Simulation summary

r2SCAN+U predicts that Fe2MgO24P6SnTi2 (No. 146) has a volume of 12.7 Å³/atom.
r²SCAN gives Mn16Rh15GaSi16 (Cm) a volume of 13.9 Å³/atom.
r²SCAN predicts that MgAl (P4/mmm) has a volume of 18.9 Å³/atom.
r²SCAN predicts that FeAl8Si7O28 (P1) has a volume of 10.7 Å³/atom.